Calculated properties

ωB97M(2) with measured sublimation enthalpies predicts that the reaction Ru(PhEt)(chd)(g) + 28 H2O(g) → Ru(s) + 14 CO2(g) + 37 H2(g) (PhEt: ethylbenzene, chd: 1,3-cyclohexadiene) (remark: the same calculation in ωB97M-V missed its lab check) has a ΔrH(298 K) of 11.32 eV.
ωB97M-V with measured sublimation enthalpies and rev-vdW-DF2's formation energy of the solid gives the gas-to-solid reaction forming one MoSi2(s) from MoF6(g) and 7/4 Si2H6(g), with 3/2 SiF4(g) and 21/4 H2(g) as by-products (remark: this method missed its lab check) a ΔrH(298 K) of -10.72 eV.
ωB97M(2) with measured sublimation enthalpies predicts that the reaction Mo((CH3)3CN)2(N(CH3)2)2(g) + 8 H2O(g) → Mo(s) + 2 CH3C(CH2)CH3(g) + 4 CO2(g) + 15 H2(g) + 2 N2(g) (remark: the same calculation in ωB97M-V missed its lab check) has a ΔrH(298 K) of 4.66 eV.
ωB97M(2) with measured sublimation enthalpies gives the reaction 1/2 [RhCl(PF3)2]2(g) + 1/3 AlH3(N(CH3)3)(g) → Rh(s) + 1/3 AlCl3(g) + 1/3 N(CH3)3(g) + 2 PF3(g) + 1/2 H2(g) (remark: the same calculation in ωB97M-V missed its lab check) a ΔrH(298 K) of 0.10 eV.
CCSD(T) with measured sublimation enthalpies gives the reaction Ir(C2H4)2Cp(g) + 49/4 O2(g) → Ir(s) + 9 CO2(g) + 13/2 H2O(g) a ΔrH(298 K) of -55.60 eV.
ωB97M(2) with measured sublimation enthalpies and rev-vdW-DF2's formation energy of the solid gives the reaction Cu(hfac)2(g) + 4 AlH3(N(CH3)3)(g) → CuAl2(s) + 2 AlH2(hfac)(g) + 4 N(CH3)3(g) + 4 H2(g) (hfac: hexafluoroacetylacetonate) (remark: the same calculation in ωB97M-V missed its lab check) a ΔrH(298 K) of -2.90 eV.
ωB97M(2) with measured sublimation enthalpies and rev-vdW-DF2's formation energy of the solid gives the reaction WCl5(g) + 9/2 SiH3CH3(g) → WSi2(s) + 5/2 SiCl2(g) + 27/4 H2(g) + 9/2 CH3(g) (remark: the same calculation in ωB97M-V missed its lab check) a ΔrH(298 K) of 8.49 eV.
CCSD(T) with measured sublimation enthalpies and rev-vdW-DF2's formation energy of the solid gives the reaction Ti(N(CH3)2)2Cl2(g) + 3 SiH2I2(g) → TiSi2(s) + 2 CH3NCH2(g) + SiCl2(g) + 4 H2(g) + 6 I(g) a ΔrH(298 K) of 13.90 eV.